Simulation summary

## HfWO5 in C2, no. 5, +2.4% biaxial strain in the (100) plane
DFT-r2SCAN results
m_e*: 2.28 m_e

## W3NbGeSi7 in Imm2, no. 44
SevenNet-0 (machine-learned potential) results
shear modulus (VRH average): 57.15 GPa
Young's modulus E in the Hill approximation: 155.9 GPa

## TaWS3Se in P3m1, no. 156, -2% biaxial strain in the (0001) plane
PBE+D3(BJ) results
out-of-plane strain normal to (0001): 0.598 %

## Zn2Cd2O3S in P4/mmm, no. 123
MACE-MPA-0 (machine-learned potential) results
incompressibility: 100 GPa